Calculated properties

Calculations on CsCl-type RuSi with GGA-PBEsol yield a calculated density of 8.70 g cm⁻³ and an electronic DOS g(EF) of 0.13 per eV per atom. In experiments on it, the density is 8.5 g/cm³ (β, B2).
Calculations on Ir3UB4 (P6_3/m, no. 176) with r²SCAN yield a calculated density of 15.29 g cm⁻³, an E_hull (compound itself excluded from the hull) of 163 meV atom⁻¹, a cohesion energy of 6.80 eV per atom and an electronic DOS g(EF) of 0.51 per eV per atom.
With r²SCAN, we obtain for HfSnO4 (Cmmm) a calculated density of 8.09 g cm⁻³, an E_hull (compound itself excluded from the hull) of 26 meV atom⁻¹ and a cohesion energy of 6.31 eV per atom.
Calculations on CdNd4S5F4 (P4/nmm, no. 129) with r²SCAN yield a calculated density of 5.97 g cm⁻³ and an E_hull (compound itself excluded from the hull) of 19 meV atom⁻¹.
Calculations on SiS2O8 (P-4, no. 81) with r²SCAN+D4 yield a calculated density of 2.56 g cm⁻³ and an E_hull (compound itself excluded from the hull) of 56 meV atom⁻¹.
Calculations on GdSBr (R-3m, no. 166) with r²SCAN+rVV10 yield a calculated density of 5.23 g cm⁻³, an E_hull (compound itself excluded from the hull) of 61 meV atom⁻¹ and a cohesion energy of 5.17 eV per atom. When GdSBr (monoclinic, P21/c) is measured, the density is 5.62 g/cm³ (X-ray density).
With r²SCAN+rVV10, we obtain for AgAcTe2 (P-42_1m, no. 113) a calculated density of 6.78 g cm⁻³, an E_hull (compound itself excluded from the hull) of 126 meV atom⁻¹ and a cohesion energy of 4.12 eV per atom.
Calculations on Fe12HgO13Cl12 (P-1, no. 2) with r²SCAN+U+rVV10 yield a calculated density of 3.51 g cm⁻³ and an E_hull (compound itself excluded from the hull) of 36 meV atom⁻¹.
Calculations on PbCo2Er2 (Cmmm, no. 65) with r²SCAN yield a calculated density of 10.57 g cm⁻³ and an electronic DOS g(EF) of 0.277 per eV per atom.
Calculations on Ca4P6N12Te (I-43m, no. 217) with r²SCAN yield a calculated density of 3.16 g cm⁻³ and a cohesion energy of 4.96 eV per atom.
Calculations on Ge2TeSeS2 (P1) with r²SCAN+rVV10 yield a calculated density of 4.21 g cm⁻³, an E_hull (compound itself excluded from the hull) of 21 meV atom⁻¹ and a cohesion energy of 3.51 eV per atom.
Calculations on PbCsF3 (R3c, no. 161) with r²SCAN yield a calculated density of 5.97 g cm⁻³, an E_hull (compound itself excluded from the hull) of -15 meV atom⁻¹ and a cohesion energy of 3.93 eV per atom. When PbCsF3 (Pm-3m) is measured, the density is 6 g/cm³.